Computed values

B4 zinc monoxide, zinc-site potassium, charge 0, spin 1/2, about Cs symmetry, nucleus: Zn with 4 O at 1.95 to 1.98 Å, 3.32 Å from the atom with the most spin / HSE06 hybrid DFT (remark: the isotropic part lacks core polarization) / isotropic hyperfine coupling constant of ⁶⁷Zn: -2.33 MHz / axial hyperfine parameter b(⁶⁷Zn) (where A∥ = a + 2b): 0.09 MHz
Si, Zn(Si)–Liᵢ, charge 0, spin 1/2, about C1 symmetry, nucleus: Zn with 4 Si at 2.31 to 2.50 Å and 1 Li at 2.38 Å, part of the defect, 2.5 Å from the atom with the most spin / PBEsol on HSE06 geometries (remark: probably depends on the cell's size; the isotropic part lacks core polarization) / isotropic hyperfine coupling constant of ⁶⁷Zn: -2.11 MHz / axial hyperfine parameter b(⁶⁷Zn) (where A∥ = a + 2b): 4.71 MHz
sapphire (Al₂O₃), C(O)–Zn(Al), charge 0, spin 1/2, about C1 symmetry, nucleus: Zn with 4 O at 1.93 to 2.11 Å, part of the defect, 2.46 Å from the atom with the most spin / PBEsol on HSE06 geometries (remark: this charge is never the stable one; the isotropic part lacks core polarization) / isotropic hyperfine coupling constant of ⁶⁷Zn: 4.33 MHz / axial hyperfine parameter b(⁶⁷Zn) (where A∥ = a + 2b): 4.20 MHz